DFT results

the reaction SiClI* → SiCl* + I* on MnP-type RhSi(011) by non-spin-polarized r²SCAN+rVV10//rev-vdW-DF2 (remark: the same calculation in rev-vdW-DF2 missed its lab check; these minima needn't be the lowest) => forward activation energy from the local minimum immediately preceding the transition state 0.361 eV, reverse barrier from the local minimum just after the transition state 0.390 eV
the reaction Ni(PF3)2* → Ni(PF3)* + PF3* on Al/Ni-terminated NiAl(110) by optB88-vdW//rev-vdW-DF2 (remark: this method puts whole depositions too far uphill) => ΔE of reaction with adsorbates at infinite separation 0.37 eV
As$_2$Se$_3$ glass, reaction As-Se + H2O → As-OH + H-Se of one molecule with one As-Se bond, at one 2.4 Å bond picked as typical, with the attacked As bonded to 3 Se, and the leaving Se to 1 Se and 1 As at an angle of 97° to the bond by rev-vdW-DF2 on r²SCAN+rVV10 geometries (remark: not checked against measurements; a learned potential made the glass) => energy of the pre-reaction complex relative to the gas-phase molecule and the bare glass -0.49 eV
the reaction 2 MoOCl4(g) + 7 SiH2I2(g) → MoSi2(s) + MoO2Cl2(g) + 3/2 SiCl4(g) + 7/2 SiI4(g) + 7 H2(g) by CCSD(T) with measured sublimation enthalpies and rev-vdW-DF2's formation energy of the solid => enthalpy change of the reaction at 298 K -7.69 eV
rutile SnO2 [P42/mnm], vacancy of Sn next to interstitial H, charge -2, spin 1/2, about C1 symmetry, nucleus: O with 2 Sn at 2.07 to 2.10 Å, with the most spin by DD-PBE0 on HSE06 geometries => isotropic hyperfine interaction with the oxygen-17 nucleus -49.8 MHz, A$_{dip}$(¹⁷O) (A∥ = A$_{iso}$ + 2A_dip) -134 MHz, ¹⁷O quadrupolar coupling constant C$_Q$ -14.3 MHz, spin density integrated over the atom's Voronoi cell 0.914 electrons
aqueous conversion of [Ca(OH)(H2O)6]⁺ (capped trigonal prismatic, singlet) to [Ca(OH)(H2O)4]⁺ (trigonal bipyramidal, singlet), balancing H2O in the liquid state by LC-ωPBE-D3(BJ)/SMD//B3LYP-D4 with no outer waters (remark: not checked against measurements) => ΔG° at 25 °C 7.2 kJ mol⁻¹
InGaZnO$_4$ in the amorphous phase, O atom (bonded to 2 In and 2 Zn; 3.26 Å from the defect) at an O vacancy holding two H (charge +2; as one H on metal and a hydroxyl; the missing O was bonded to 2 In, 1 Ga and 1 Zn; nearest metals Ga at 2.0 Å, In at 2.2 Å, Zn at 2.5 Å, In at 2.5 Å and Zn at 3.2 Å) by HSE06 on r²SCAN geometries (remark: such values missed their lab check; a learned potential made the glass) => NQCC C_Q for ¹⁷O 2.47 MHz
(0001) surface of fluorinated α-Al$_2$O$_3$, 15.3 F atoms/nm², ligand transfer F* + AlCl(CH3)2 → Cl* + AlF(CH3)2, which hands Cl to a top Al atom (originally bonded to 3 O and 3 F; already with 1 Cl in place of as many F), 1.37 nm² supercell by HSE06-D3(BJ)//r²SCAN+rVV10 (remark: not checked against measurements; a surface atom is also pulled from its site; the product has a lower form) => ΔE (separated reactants → separated products) 2.10 eV, desorption energy of the product molecule 1.59 eV
vacant O site near the interface of (001)-oriented monoclinic HfO$_2$ on amorphous SiO$_2$, 0.6 Å into the amorphous SiO2 from interface 2, at a site bonded to 1 Hf + 1 Si, Fermi level at the VBM of monoclinic HfO2, against O2 molecules by DFT-r2SCAN (remark: one site in one model; not checked against measurements) => ΔE$_f$, charge state +1 3.30 eV, ΔE$_f$, charge state 0 5.72 eV, ΔE$_f$, charge state -1 10.18 eV, ΔE$_f$, charge state -2 15.19 eV
vacuum-separated HfO$_2$ (110) slab containing 8 cation layers and constructed from the monoclinic structure (space group P21/c), double-sided H$_2$O adsorption, 2 per side per 38 Å² cell by r²SCAN+rVV10 (remark: not checked against measurements) => average bond length in cation layer 1 from the surface (averaged over both surfaces) 2.106 Å, average bond length in cation layer 2 from the surface (averaged over both surfaces) 2.131 Å, average bond length in cation layer 3 from the surface (averaged over both surfaces) 2.122 Å, average bond length in cation layer 4 from the surface (averaged over both surfaces) 2.126 Å
hydroxylated monoclinic ZrO$_2$ (-111) surface with a bridging OH density of 4.5 nm⁻², reaction O-H* + Mo(NtBu)2(NMe2)2 → O-Mo(NtBu)(NHtBu)(NMe2)2* (Mo(NtBu)2(NMe2)2 = bis(tert-butylimido)bis(dimethylamido)molybdenum), surface cell area 1.33 nm² by rev-vdW-DF2//r²SCAN+rVV10 (remark: not checked against measurements; the product is barely a minimum) => reaction energy with the products still adsorbed, referenced to the separated reactants -1.40 eV
Ce_Al at the 180° domain wall parallel to (11-20) in hexagonal wurtzite AlN, inversion domain boundary of armchair type, q = +1, areal defect density 1/(107 Å²) by PBEsol on r²SCAN+rVV10 geometries (remark: not checked against measurements; uncorrected for its images' field, which can attract the wall) => defect-to-DW binding energy (positive means attraction) 0.114 eV, abs(ΔE) between the two domains 0.000 eV
amorphous In-Ga-Zn oxide (In:Ga:Zn = 3:1:2), O atom (neighbours Ga at 1.88 Å (which has 4 O), Zn at 1.96 Å (4 O), In at 2.22 Å (6 O), In at 2.33 Å (5 O); 4.13 Å from the defect) at an O vacancy holding one H (charge 0; as H on metal; the missing O was bonded to 2 In, 1 Ga and 1 Zn; nearest metals Zn at 1.9 Å, Ga at 2.0 Å, In at 2.1 Å, In at 2.2 Å and Ga at 3.7 Å) by HSE06 on r²SCAN geometries (remark: a learned potential made the glass; it may ionize in a larger cell; this form is never the stable one in HSE06) => s-projected atomic spin population (PAW sphere) 0.006 electrons, spin-up minus spin-down p occupancy of the atom's PAW sphere 0.034 electrons
reaction Ru(acac)3(g) + SiCl4(g) + 25/2 H2(g) → RuSi(s) + 15/2 C2H4(g) + 4 HCl(g) + 6 H2O(g), acac: acetylacetonate by rev-vdW-DF2 (remark: this method missed its lab check, putting depositions too far uphill) => electronic energy change of the reaction, ΔE 2.36 eV, free energy change of the reaction at 200 °C, 1 bar of each gas -0.18 eV, free energy change of the reaction at 300 °C, 1 bar of each gas -0.96 eV, free energy change of the reaction at 400 °C, 1 bar of each gas -1.69 eV
silver [Fm-3m], interstitial H (H$_{i}$), alternative low-energy site, H coordinated by 4 Ag, 1.78 Å from the nearest ideal Ag position by DFT-r2SCAN (remark: rough, from a coarse k-mesh) => V$_{rel}$ 2.7 Å3
clean monoclinic WO$_3$(001), ordered monolayer of the phosphonic acid C18H39O3P (R-PO(OH)2 → RPO3H* + H*, R = octadecyl, H* on a surface anion), packing density 1.84 molecules/nm², 1 per supercell by rev-vdW-DF2 (remark: not checked against measurements; protons moved, so the layer isn't quite the equation's product) => energy change per molecule on reaction of the gas with the uncoated surface (negative if energy is released) -3.29 eV, SAM formation energy per area vs the unfunctionalized surface and gas-phase precursor (favorable when negative) -6.1 eV/nm²
pristine Cu$_2$O (111) facet, surface O atom (bonded to H and 3 Cu; 0.1 Å below the adsorbate-free surface's top heavy atom) beside reacted HCl (split into Cl (on Cu) and H (on O)), adsorbate coverage of 0.81 per nm² by PBEsol ΔSCF on r²SCAN+rVV10 geometries (remark: its lab check passed, but had no case like this; another termination may be more stable; the surface is metastable, as it has a lower form; includes a rearrangement of the slab; other products may be lower) => O 1s core ionization energy (relative to the vacuum level of the surface with no adsorbate, calibrated using one experimental peak) 538.03 eV, E$_B$(O 1s) − E$_B$(substrate O 1s) 2.02 eV
Co(0001), with a full layer of H in fcc hollows, band of the in-plane vibration of H bonded to three Co (the 4th highest in wavenumber of 4 such; 6 modes per cell), 0.8 nm² surface cell by rev-vdW-DF2 (remark: not checked against measurements) => I$_{IR}$ per cell (E ⊥ surface) 0.0 km/mol
YAl$_3$N$_4$ [Cm], interstitial O (O$_{i}$), atomically ordered alloy by DD-RSH-CAM => minimum O–N interatomic distance in charge state 0 1.49 Å, minimum O–Al interatomic distance in charge state -2 1.73 Å
aluminum [Fm-3m], stretched along [111] with all other stress components relaxed to a constant 2 GPa hydrostatic tension, stress and strain in excess of their hydrostatic values by DFT-r2SCAN => H(ε = 15%) − H(ε = 0) in tension 85.4 meV/atom
adsorbate-free c(4×4)β GaAs(001), reaction Zn(C2H5)2(g) → ZnC2H5* + C2H5* (dissociative adsorption) at the two atoms of one dimer (bare As and bare As), mid-block dimer, 1.28 nm² periodic cell by r²SCAN+rVV10 (remark: not checked against measurements) => adsorption energy prior to reaction, negative for binding -0.62 eV
MgF$_2$ (110) surface, ligand transfer F* + Hhfac → hfac* + HF, which hands hfac to a top Mg atom (originally bonded to 5 F), 1.58 nm² supercell by rev-vdW-DF2//r²SCAN+rVV10 (remark: r2SCAN+rVV10 missed its lab check on barriers; a lower path may exist; the products lie above the transition state; the saddle covers only part of the step) => activation barrier from the start of the path 0.38 eV, saddle-point energy relative to the separated reactants -0.77 eV
amorphous indium gallium zinc oxide with an atomic ratio of In:Ga:Zn = 3:1:1, O atom (neighbours Ga at 1.92 Å (which has 4 O), Zn at 1.99 Å (4 O), In at 2.15 Å (5 O), In at 2.48 Å (6 O); 2.55 Å from the defect) at an O vacancy (charge 0; the missing O was bonded to 2 In, 1 Ga and 1 Zn; nearest metals In at 1.4 Å, Ga at 1.7 Å, Zn at 2.5 Å, In at 2.5 Å and In at 3.7 Å), convolved with a 1 eV broadening function, energies calibrated on the observed peak of ZnO by r²SCAN with half a core hole (remark: not checked against measurements; a learned potential made the glass) => O K-edge absorption cross section at the 1st of 2 peaks 1.14 Mb, O K-edge XAS peak cross-section (peak 2 of 2) 0.93 Mb
otherwise uncovered Si$_{0.5}$Ge$_{0.5}$(001)-2×1, commensurate with the silicon lattice at −2.0% strain, reaction BCl2* → BCl* + Cl* (decomposition of an adsorbed fragment; the group's Cl moves to a surface Si atom that is two bonds from its site, and its B atom bonds to a surface Ge atom that is two bonds from its site) at the two atoms of one dimer (Si-BCl2 and Si-Cl), 2.36 nm² supercell by RPBE//r²SCAN+rVV10 (remark: r2SCAN+rVV10 missed its lab check on barriers; a state with two lone dangling bonds may have a lower, spin-polarized form; one random arrangement of the alloy) => E$_a$ (relative to the path's starting point) 0.75 eV, reverse activation energy 0.41 eV
hydroxylated wurtzite ZnO(0001) (5.6 bridging OH/nm²), band of the symmetric Mo-O stretch of O bonded to Mo and Zn (mixed with the skeletal bend at Zn bonded to four O; one mode per cell) at the reacting site after the step O-H* + MoO2Cl2 → O-MoO2Cl* + HCl, 1.1 nm² surface cell by r²SCAN+rVV10 (remark: such values missed their lab check in r2SCAN+rVV10; the slab has an unscreened polarization field; the product may have lower forms) => harmonic frequency ω 848 cm-1, harmonic frequency with H replaced by D 851 cm-1
gaseous Se(OMe)2, name: dimethoxoselenium by ωB97M-V without VV10//ωB97X-D3(BJ) (remark: not checked against measurements) => isotropic static electronic polarizability 9.49 Å3
ruthenium interstitial in amorphous GeSe$_2$, mean of per-cell minimum-energy sites by DFT-r2SCAN (remark: not checked against measurements; a learned potential made the glass; the guest binds to a flaw of the glass in some cells; charge or spin leaves the guest in some cells; inside a band) => trap level E$_t$ − E$_v$ (+3/+2) -0.74 eV
Se site substituted by CH in free-standing 2D 1T-PtSe$_2$ by DFT-HSE06 (remark: such sites, shapes and spins missed their lab check) => total spin moment, charge state +1 0.0 Bohr magnetons, total spin moment, charge state 0 1 Bohr magnetons, total spin moment, charge state -1 0.0 Bohr magnetons
reaction MoH2Cp2* + O* → MoH2(cyclo[CCHCHCHCH])(Cp)* + OH* on Mo(110) precovered with 6.8 O per nm², supercell area of 1.75 nm² by RPBE//rev-vdW-DF2 => transition-state destabilisation relative to the clean surface, both energies referenced to the gas (positive = less stable) 1.33 eV
wurtzite AlN with Lu on 33.3% of the cation sites, (0001) film at 0% biaxial strain, one quasi-random Al32Lu16N48 cell by r²SCAN+rVV10 => CN_eff(Al) 3.9, average bond length l$_{av}$ of Al 1.917 Å, CN_eff(Lu) 4.0, average bond length l$_{av}$ of Lu 2.166 Å, CN_eff(N) 3.6, average bond length l$_{av}$ of N 1.962 Å
4H-SiC [P63mc], Zn on Si's site, on the 2b site with 4 C neighbours at a mean 1.89 Å, in the growth that favours it most, with chemical potentials relative to the elements of 0 eV for Zn and -0.59 eV for Si by r²SCAN with HSE06 band edges (remark: the defect may not keep this charge in a larger cell; not checked against measurements) => E$_f$(q = +1, E$_F$ = E$_{VBM}$) 4.01 eV
vanadium tetrachloride [P2$_1$/c] by rev-vdW-DF2 (remark: open d shells are described poorly without a U; on a k-mesh that can miss the band edges) => calculated band-gap energy 0.00 eV